At the r2SCAN meta-GGA level, niobium molybdenum silicide (NbMoSi4) in Cmmm shows a density of states within about 0.2 eV of the Fermi level of 0.267 states/eV per atom. According to DFT-LDA, the Co-Cu compound Co3Cu2 in Immm (-1.6% strain applied along the [100] axis) has a density of states within about 0.2 eV of the Fermi level of 1.085 states/eV per atom, a spin polarisation near the Fermi level of -64.54 %, a largest spin moment on one atom of 1.449 μB, an energy relative to the unstrained cell of 2.352 meV/atom and a uniaxial stress, positive in tension of -4.318 GPa. At the DFT (PBEsol) level, zirconium nickel silicide (ZrNiSi2) in Pmn21 shows a density of states within about 0.2 eV of the Fermi level of 0.284 states/eV per atom. At the rSCAN level, Nb2CS MAX phase in P63/mmc shows a density of states within about 0.2 eV of the Fermi level of 0.390 states/eV per atom. According to SCAN, the Pd-Ag-Bi compound Pd2AgBi in Fm-3m has a density of states within about 0.2 eV of the Fermi level of 0.338 states/eV per atom and a mean Fermi velocity of 8.364 10⁵ m/s. At the DFT-LDA level, the Na-Ag compound Na3Ag2 in P4/mmm (at p = 4 GPa) shows a density of states within about 0.2 eV of the Fermi level of 0.267 states/eV per atom. According to r2SCAN meta-GGA, CoRu2 in P-3m1 has a density of states within about 0.2 eV of the Fermi level of 1.190 states/eV per atom, a mean Fermi velocity of 4.395 10⁵ m/s, a spin polarisation near the Fermi level of -21.42 % and a largest spin moment on one atom of 1.847 μB. According to r2SCAN meta-GGA, the Pt-Au compound PtAu in Pm-3m has a density of states within about 0.2 eV of the Fermi level of 0.681 states/eV per atom, a mean Fermi velocity of 5.043 10⁵ m/s, a shear modulus (Hill average) of 27.95 GPa, a Young's modulus (Hill average) of 80.12 GPa, an energy relative to the CuPt type structure of 94.48 meV/atom and a Poisson's ratio (Hill average) of 0.433. At the DFT-LDA level, PtInAl in F-43m (+2.4% biaxial strain in the (001) plane) shows a density of states within about 0.2 eV of the Fermi level of 0.382 states/eV per atom, a mean Fermi velocity of 10.76 10⁵ m/s, an energy relative to the unstrained cell of 10.03 meV/atom and a mean in-plane stress, positive in tension of 3.480 GPa. According to DFT (PBEsol), B1 LaSe has a density of states within about 0.2 eV of the Fermi level of 0.642 states/eV per atom and a mean Fermi velocity of 6.416 10⁵ m/s. At the DFT (PBEsol) level, titanium tantalum niobium carbide (TiTa2NbC4) in R3m (-1% equibiaxial strain in (0001)) shows a density of states within about 0.2 eV of the Fermi level of 0.305 states/eV per atom, an energy relative to the unstrained cell of 4.355 meV/atom and a mean in-plane stress, positive in tension of -6.536 GPa. According to r2SCAN meta-GGA, the Sc-Ta-Fe-Co compound ScTaFeCo in P4mm has a density of states within about 0.2 eV of the Fermi level of 0.457 states/eV per atom, a mean Fermi velocity of 3.866 10⁵ m/s, a spin polarisation near the Fermi level of 62.10 % and a largest spin moment on one atom of 1.239 μB. At the DFT (PBEsol) level, the Co-Ag-Cu compound CoAgCu2 in C2/m (+1% equibiaxial strain in (001)) shows a density of states within about 0.2 eV of the Fermi level of 0.939 states/eV per atom, a mean Fermi velocity of 2.783 10⁵ m/s, a spin polarisation near the Fermi level of -63.83 % and a largest spin moment on one atom of 1.588 μB. At the DFT (PBEsol) level, W2CSi in R-3m (at p = 1.5 GPa) shows a density of states within about 0.2 eV of the Fermi level of 0.614 states/eV per atom and a mean Fermi velocity of 5.188 10⁵ m/s. According to LDA (VWN), titanium iron tin carbide (Ti2Fe4SnC) in P4/mmm (at p = 12 GPa) (remark: doubtful) has a density of states within about 0.2 eV of the Fermi level of 0.292 states/eV per atom. According to LDA (VWN), VAsF in P3m1 has a density of states within about 0.2 eV of the Fermi level of 0.623 states/eV per atom. According to DFT (PBE), a sheet of TaNBr has a density of states within about 0.2 eV of the Fermi level of 1.054 states/eV per atom. According to DFT (PBEsol), tungsten arsenide (WAs) in I41md (in the unit cell of NbAs) has a density of states within about 0.2 eV of the Fermi level of 0.690 states/eV per atom and a mean Fermi velocity of 3.805 10⁵ m/s. At the MS2 level, Ti2HfCN2 in P-3m1 (in the unit cell of Ti2VCN2) shows a density of states within about 0.2 eV of the Fermi level of 0.292 states/eV per atom. At the DFT (PBEsol) level, In4CN3 in Pm-3m shows a density of states within about 0.2 eV of the Fermi level of 0.326 states/eV per atom, a shear modulus (Hill average) of 93.90 GPa, a Young's modulus (Hill average) of 237.4 GPa, an elastic constant C11 of 273.1 GPa, an elastic constant C12 of 114.9 GPa and an elastic constant C44 of 105.3 GPa. At the DFT (PBEsol) level, LiPd2Pb in Fm-3m (on the lattice of LiPd2Ge) shows a density of states within about 0.2 eV of the Fermi level of 0.349 states/eV per atom, a mean Fermi velocity of 9.273 10⁵ m/s, an elastic constant C11 of 259.8 GPa, an elastic constant C12 of 274.7 GPa and an elastic constant C44 of 73.27 GPa. According to AM05, Cd2Mg2S3Te in Pmmm (at 2 GPa) has a density of states within about 0.2 eV of the Fermi level of 0.080 states/eV per atom. At the LDA+SOC level, AlB2-type VB2 in P6/mmm shows a density of states within about 0.2 eV of the Fermi level of 0.413 states/eV per atom and a mean Fermi velocity of 4.851 10⁵ m/s. At the r2SCAN meta-GGA level, Ti5RuAlC3 in R3m (+1% uniaxial strain along [0001]) shows a density of states within about 0.2 eV of the Fermi level of 0.431 states/eV per atom, an energy relative to the unstrained cell of 1.180 meV/atom and a uniaxial stress, positive in tension of 3.052 GPa.